First-principles data

compound & symmetry & case & experiment & theory & remark & result \\
\hline
ordered Ba₀.₅Sr₀.₅TiO₃ & Imm2 & - & - & PBEsol & - & volumetric mass density 5.617 g/cm³; average nearest-neighbor distance 2.073 Å; cell parameter a 5.590 Å; b 7.869 Å; lattice constant c 5.600 Å; mean Ti–neighbor distance (6 nearest neighbors) 1.977 Å \\
WC-type VN & - & (112̄0) face, 9.5 Å thick layer & bulk VN (NaCl type, Fm-3m): band gap = 0 eV (a metal, no gap) & PBEsol & - & computed electronic band gap 0.00 eV \\
Sn₂CdNi & P3̄m1 & - & - & PBEsol & - & lowest zone-center optical phonon frequency (negative if imaginary) 91.80 cm-1 \\
Ti2Ga & P63/mmc & Sn substituting for Ga, 1 in 12 & - & LDA & doubtful: it includes the strain energy of another functional's geometry & energy of substitution 0.34 eV \\